Computed values

| formula | space group | system | functional | remark | result |
|---|---|---|---|---|---|
| perovskite SrHfO3 with 1 Ta for Hf and 1 N for O in 8 formula units | - | lowest arrangement found, stress-free, space group P1, pseudocubic axes a ≤ b ≤ c | DFT-LDA | not checked against measurements | a 4.016 Å; cell length b 4.025 Å; lattice constant c 4.053 Å; formula-unit volume 65.51 Å^3; mean bridging-anion bond angle between neighbouring octahedra 156.4 degrees; maximum absolute deviation of the lattice angles α, β, γ from 90° 0.3 degrees |
| reaction Al(CH3CH(CH2)CH3)3* → Al(CH3CH(CH2)CH3)2* + CH3CH(CH2)CH3* on Al-terminated Al3Ti(110) | - | - | RPBE//rev-vdW-DF2 | the reactant is unbound in this method, so this means little | activation energy (Ea) relative to the adsorbed reactant state 0.08 eV |
| amorphous SiO2 with 4.1 OH per nm² | - | etch step (*O)2SiF2 + H(g) → (*O)SiF2• + *OH (H• breaking the Si-O back bond, from the O side; once the site has reacted with 1 HF), at a site with one Si that starts bonded to F at 1.57, F at 1.58, O at 1.60 and O at 1.61 Å, whose 1.61 Å bond breaks, 1.45 nm² cell | r²SCAN+rVV10 | not checked against measurements; one patch of a glass that a learned potential made; one site of one small amorphous model; the surface is metastable, as it has a lower form | energy change on adsorption of the intact reactant (negative if bound) -0.05 eV; ΔE_rxn from isolated reactants to product 0.35 eV |
| FE Hf0.5Zr0.5O2(001) (Pca2_1) between Si-terminated CoSi2(001) plates with no voltage across them | - | 4 cation planes thick, ordered alloy, fluorite-type CoSi2 strained to fit the film, abrupt single-domain model, polarization counted from cubic fluorite, at the interface that the polarization points away from | r²SCAN+rVV10 | not checked against measurements; the electrode is strained by up to 5.1% | d_int (last cation plane of the film to first plane of the electrode) 2.85 Å; corrugation of the electrode plane nearest the film 0.09 Å; net charge of the nearer electrode half by Bader partitioning, normalised to interface area 4.17 e/nm²; average Bader charge of the film's outermost O atoms -1.50 e; height of the film's outermost O atom relative to its last cation plane 1.22 Å |
| the reaction AlO* → Al* + O* on Mo(321) | - | - | rev-vdW-DF2 | - | TS Al···O distance (bond cleavage) 2.44 Å; magnitude of the imaginary vibrational wavenumber at the saddle point, slab kept rigid 21 cm⁻¹; net Bader charge of the adsorbate at the transition state -0.56 e; E_ZPE(TS) − E_ZPE(IS) -0.02 eV |
| Sr on the Hf sublattice paired with a missing O atom at the 180° ferroelectric domain wall on (010) in polar orthorhombic (Pca2₁) HfO2 | - | with the tetragonal pattern reversed and the polar layers in register, which is locally Pbca, charge 0, defect at (0, 0, 0) and (0.25, -0.25, -0.25) of the non-polar parent's cell, 3-fold O site, one defect per 53 Å² of wall, wall moving with oxygen crossing the cation plane | PBEsol on r²SCAN+rVV10 geometries | not checked against measurements | barrier to domain-wall motion in the defect-free reference, same wall area 0.806 eV |
| an O vacancy with added H near the interface of amorphous HfO2 on amorphous In3GaZn2O8 | - | 6.4 Å into the amorphous In3GaZn2O8 from interface 1 | TASK | one site in one model; the glass itself may hold the carrier; the passivant doesn't stay bonded at the defect; a nearby site is lower; a lower state of another sort isn't counted; the same calculation in HSE06 missed its lab check | Et − Ev (+3/+1), a-In3GaZn2O8 1.66 eV |
| A15 V3Sb | Pm-3n | r2SCAN structure | r²SCAN + SOC | - | average carrier speed at the Fermi level 2.24 ×10⁵ m/s |